First-principles data

CdPt3S4 in Pmmm was studied in r2SCAN, where its heat of formation equals -0.5 eV/atom.
tetragonal ZnTi₂H₂ in I4/mmm, #139 was studied in rev-vdW-DF2, where its volume per atom equals 10 Å3/atom.